* Mg substituting for Ir at the Σ3 (111)[1-10] symmetric tilt grain boundary in CsCl-type IrAl, substituting on the most compressed Ir site, one solute atom per 0.62 nm²: DFT (r2SCAN) (remark: not checked against measurements) ΔE_seg from a substitutional site in bulk IrAl (negative = attractive) -0.54 eV